formula	system	theory	remark	result
diffusion of the pair of substitutional Ti and a vacancy on Si sites along the Σ11 (113)[1-10] symmetric tilt grain boundary in fluorite NiSi2	-	r²SCAN	not checked against measurements	point-defect segregation energy from bulk NiSi2 (negative if exothermic) -1.63 eV
aluminum nitride	Zr_Al–Vac_N pair, charge -1, spin 1/2, about Cs symmetry, nucleus: N with 4 Al at 1.87 to 1.95 Å, 3.52 Å from the atom with the most spin, mean of 2 alike	PBEsol on HSE06 geometries	-	a_iso(¹⁴N) 22.5 MHz; ¹⁴N anisotropic hyperfine constant b (A∥ = a + 2b) 2.35 MHz; site spin magnetisation (Voronoi-cell integration) 0.058 electrons
clean NiAl(110)	ordered monolayer of the alcohol C18H38O (R-OH → RO* + ½ H2, R = octadecyl), packing density 3.46 molecules/nm², 2 per supercell	optB88-vdW on rev-vdW-DF2 geometries	not checked against measurements; noisy by about 0.05 eV	Φ_bare 4.88 eV
amorphous InGaZnO4 with 6.9 OH per nm²	band of the bend of OH bonded to Al and In (one mode per cell) at the reacting site before the step O-H* + O-AlMe2* → (O)2AlMe* + CH4 (earlier: AlMe3 monomer binds at O-H and loses Me as CH4), 1.2 nm² cell	rev-vdW-DF2	such values missed their lab check in r2SCAN+rVV10; one small patch, and a learned potential made the glass	band position (harmonic approximation) 788 cm⁻¹